First-principles data

PBEsol gives Si: the Si(001) surface with 4 Cl added and 2 Si removed, structure d32b6b an energy change from the start of -0.40 eV.